Calculated properties

HISS gives the carbon interstitial (C_i) in the vicinity of the SiO₂–4H-SiC(11-20) interface (0.9 Å into the 4H-SiC from interface 1, bonded to 1 C + 2 Si at charge +2, bonded to 1 C + 3 Si at charge -2) (remark: one site in one model; one charge is only metastable; a lower state of another sort isn't counted; the defect moves or rebonds away from this site; the same calculation in HSE06 missed its lab check) a transition level above valence band of 4H-SiC (0/-1) of 4.31 eV.